Simulation summary

Task: estimate the optB86b-vdW result for a 4-layer stack of BN in Ab Ca Ac Cb stacking (registry given bottom first, anions in caps) (remark: not checked against measurements).
Answer: mean electrostatic potential at layer 2's atoms minus layer 1's (from the bottom) -114.7 mV, mean electrostatic potential at layer 3's atoms minus layer 2's (from the bottom) 0.0 mV and mean electrostatic potential at layer 4's atoms minus layer 3's (from the bottom) 114.7 mV

Q: What does optB86b-vdW give for a 3-layer stack of MoSe2 in AbA BaB AbA stacking (sites lettered from the bottom, anions in capitals) (remark: not checked against measurements)?
A: The mean electrostatic potential at layer 2's atoms minus layer 1's (from the bottom) is 8.8 mV and the mean electrostatic potential at layer 3's atoms minus layer 2's (from the bottom) is -8.8 mV.

Q: What does rev-vdW-DF2 with spin-orbit coupling give for a 5-layer stack of WSe2 in AbA BcB CaC AbA CaC stacking (registry given bottom first, anions in caps) (remark: not checked against measurements)?
A: The mean electrostatic potential at layer 2's atoms minus layer 1's (from the bottom) is -42.4 mV, the mean electrostatic potential at layer 3's atoms minus layer 2's (from the bottom) is -52.9 mV, the mean electrostatic potential at layer 4's atoms minus layer 3's (from the bottom) is -50.9 mV and the mean electrostatic potential at layer 5's atoms minus layer 4's (from the bottom) is 40.2 mV.

Q: What does rev-vdW-DF2 with spin-orbit coupling give for AbA/CaC/AcA/CaC/AbA-stacked 5-layer MoS2 (registry given bottom first, anions in caps) (remark: not checked against measurements)?
A: The mean electrostatic potential at layer 2's atoms minus layer 1's (from the bottom) is 69.7 mV, the mean electrostatic potential at layer 3's atoms minus layer 2's (from the bottom) is -0.2 mV, the mean electrostatic potential at layer 4's atoms minus layer 3's (from the bottom) is 0.2 mV and the mean electrostatic potential at layer 5's atoms minus layer 4's (from the bottom) is -69.7 mV.

Task: estimate the optB86b-vdW result for a 4-layer stack of InSe in AbbA CaaC AccA CbbC stacking (registry given bottom first, anions in caps) (remark: not checked against measurements).
Answer: mean electrostatic potential at layer 2's atoms minus layer 1's (from the bottom) 27.8 mV, mean electrostatic potential at layer 3's atoms minus layer 2's (from the bottom) 0.0 mV and mean electrostatic potential at layer 4's atoms minus layer 3's (from the bottom) -27.7 mV

Q: What does rev-vdW-DF2 with spin-orbit coupling give for a 5-layer stack of WS2 in AbA BcB CbC BcB CbC stacking (registry given bottom first, anions in caps) (remark: not checked against measurements)?
A: The mean electrostatic potential at layer 2's atoms minus layer 1's (from the bottom) is -51.9 mV, the mean electrostatic potential at layer 3's atoms minus layer 2's (from the bottom) is -0.9 mV, the mean electrostatic potential at layer 4's atoms minus layer 3's (from the bottom) is -0.1 mV and the mean electrostatic potential at layer 5's atoms minus layer 4's (from the bottom) is -8.1 mV.